First-principles data

Crystal, Space group, Functional, Result
InGa3Al2Sb6, P3m1, DFT (r2SCAN), V/N 30.1 Å³/atom
MgNb2Rh3, P4/mmm, DFT-PBEsol, c-axis resistivity–mean free path product 10.88 10⁻¹⁶ Ω m²